When a (100)-oriented ZnSr2PAs surface (P2_1/m) (7.0 Å thick layer) is calculated with SOGGA, the electron affinity is 2.6 eV.

We ran GGA-PBEsol on Al at the Sn position (5-fold site) in Sn3InAg4Ba2 (C222) (substituted fraction x = 1/9) and found that its density of states within about 0.4 eV of the Fermi level is 0.506 states/eV per atom.

We ran HISS on a (110)-oriented TiSnAg2S4 surface (Pmn2_1) (10.5 Å thick layer) (remark: doubtful: it includes the strain energy of another functional's geometry) and found that its surface energy is 0.1 J/m2.

We ran r²SCAN on BiLa2Mg2SbO (Cmcm) and found that its density of states within about 0.4 eV of the Fermi level is 0.437 states/eV per atom and its energy of mixing from Mg2La2Sb2O and Mg2La2Bi2O in the I4/mmm structure is 2.100 meV/atom.

When a neutral Ir vacancy in Al3NiIr2Y3 (P31m) (supercell size: 27 atoms) is calculated with HSE, the density of states within about 0.4 eV of the Fermi level is 0.507 states/eV per atom.

We ran r2SCAN+rVV10 on Cu5Co2 (I4/mmm) (remark: doubtful: it includes the strain energy of another functional's geometry) and found that its formation energy is 0.0 eV/atom.

When In4AuIrSr2 (Pm) is calculated with r²SCAN, the density of states within about 0.4 eV of the Fermi level is 0.446 states/eV per atom.

When ordered Si0.5Ge0.5S2 (I4_1/a) is calculated with TASK, the hole mass (harmonic mean over directions) is 0.958 m_e.